Calculations on a free-standing (101) film of 8 cation layers cut from polar orthorhombic (Pca21) HfO2 (polar axis c, with 2 H2O taken up on each face and 1 × (H⁺ taken off on the positive face and H⁺ added on the negative face) per 36 Å² cell) with r²SCAN+rVV10 (remark: not checked against measurements) yield a longitudinal surface stress along the 5.01 Å edge of the surface cell (negative if compressive) of -0.53 N/m, a surface stress in the in-plane direction orthogonal to the 5.01 Å edge of the surface cell (positive values tensile) of 2.17 N/m and an absolute in-plane shear surface stress parallel to the 5.01 Å cell edge of 0.39 N/m.